Computed values

* Hg4ZnS5 (space group I-4m2), on the lattice of Cd4ZnS5: TASK calculated direct band gap 0.785 eV